According to r²SCAN+U, Bi$_{12}$FeO$_{20}$ (space group I222) has an iron electric field gradient (V$_{zz}$) of 1.66 ×10²¹ V/m² and an EFG asymmetry parameter η at the Fe site of 0.36.
At the DFT-r2SCAN level, Gd-155 Mossbauer data on Gd(CN$_2$)Cl (space group P2$_1$/m) shows a Gd IS (vs. SmPd$_3$ source) of 0.60 mm/s, an eQV_zz(Gd) of -6.22 mm/s, a gadolinium electric field gradient (V$_{zz}$) of -14.1 ×10²¹ V/m² and an EFG asymmetry parameter η at the Gd site of 0.30.
According to DFT-r2SCAN, La5RuPt2 (space group C2/m) has an electronic density of states N(E$_F$) with SO coupling of 0.73 per eV per atom and a cohesive energy E$_c$ including the spin-orbit interaction of 5.17 eV atom⁻¹.
According to r²SCAN+rVV10, Bi3GeS6 (space group Cmc21) has a bare plasma frequency ω$_{pl}$ of 1.81 eV, a Fermi velocity v$_F$ (rms) of 2.72 ×10⁵ m/s, a ρ·λ of 44.5 ×10⁻¹⁶ Ω m², an ω$_p$,min of 1.53 eV, a maximum plasma energy ħω_p of 1.95 eV and a ρλ product along the best axis of 40.4 ×10⁻¹⁶ Ω m².
At the r²SCAN+rVV10 level, Rb$_2$MoS$_3$ (space group P$\bar{1}$) shows a Bader partial charge averaged over Rb sites of 0.83 e, a Bader partial charge averaged over Mo sites of 1.34 e and a Bader partial charge averaged over S sites of -1.00 e.
At the DFT-r2SCAN level, CaZn2GaGe (space group Imm2) shows a bare intraband plasma frequency ħω_p of 4.87 eV, a smallest eigenvalue of the unscreened plasma frequency tensor of 2.91 eV, a first (lowest) plasmon energy of 13.59 eV, a total solar absorptance of an opaque surface of 43 %, a T$_{vis}$ of a 10 nm film of 17 % and a hyperbolic window width of 0.58 eV.
According to DFT-r2SCAN, NaAgPbF$_6$ (space group P4$_2$nm) has a sodium electric field gradient (V$_{zz}$) of 0.46 ×10²¹ V/m², an EFG asymmetry parameter η at the Na site of 0.90, a magnitude of the Na quadrupole coupling constant of 1.15 MHz, a highest zero-field quadrupole resonance frequency of the Na nuclei of 0.645 MHz, a silver electric field gradient (V$_{zz}$) of 2.33 ×10²¹ V/m² and an EFG asymmetry parameter η at the Ag site of 0.54.
At the DFT-r2SCAN level, NbNi$_4$Pd (space group F$\bar{4}$3m) shows a bare plasma frequency ω$_{pl}$ of 3.23 eV, a Fermi velocity v$_F$ (rms) of 3.07 ×10⁵ m/s, a ρ·λ of 15.4 ×10⁻¹⁶ Ω m² and a charge-current spin polarization P$_j$ of -40 %.
According to DFT-r2SCAN, Y$_4$Co$_7$Si$_6$ (space group Im$\bar{3}$m) has a Bader partial charge averaged over Y sites of 1.68 e, a Bader partial charge averaged over Co sites of -0.55 e and a Bader partial charge averaged over Si sites of -0.48 e.
At the DFT-r2SCAN level, Sr$_6$Pd$_2$Pt (space group Pnnm) shows a computed band gap of 0.00 eV.
According to r²SCAN+rVV10, C$_{16}$H$_{28}$Cl$_2$N$_4$PdS$_2$ (space group P$\bar{1}$) has an average Bader volume of N of 10.9 Å^3, an average Bader volume of H of 6.5 Å^3, an average Bader volume of Pd of 19.2 Å^3, an average Bader volume of C of 9.4 Å^3, an average Bader volume of S of 27.9 Å^3 and an average Bader volume of Cl of 30.2 Å^3.
According to DFT-r2SCAN, Sr6Mg5In (space group Cmmm) has a shortest Sr–In bond length of 3.54 Å and a shortest Sr–Mg bond length of 3.57 Å.
At the DFT-r2SCAN level, NaAgRuCl$_6$ (space group P$\bar{3}$1c) shows an effective mass of electrons of 2.20 mₑ.
According to DFT-r2SCAN, AgZnSb (space group C2/m) has an ε$_2$^inter(3 eV) of 22 and an ε$_2$^inter(5 eV) of 6.6.
According to DFT-r2SCAN, AmZnPO (space group R$\bar{3}$m) has an ε$_2$^inter(0.5 eV) of 26, an ε$_2$^inter(0.75 eV) of 15, an ε$_2$^inter(1 eV) of 9.8, an ε$_2$^inter(1.25 eV) of 4.4, an ε$_2$^inter(1.5 eV) of 2.0 and an ε$_2$^inter(2 eV) of 2.4.
According to DFT-r2SCAN, NbCo$_4$Ga$_3$ (space group R$\bar{3}$m) has a log-log slope of magnetic moment versus volume of 2.14 and a bulk modulus B of 184 GPa.